First-principles data

Cobalt in an interstitial position in monoclinic HfO₂ (P2₁/c, no. 14) (spin-polarized, total moment 2 μB at charge state +3 and 1 μB at charge state +2) was studied in DD-r²SCAN, where its ΔQ in the one-dimensional configuration coordinate diagram (+3/+2) equals 1.91 amu^½ Å and its maximum displacement of any atom between the q = +3 and q = +2 geometries equals 0.07 Å.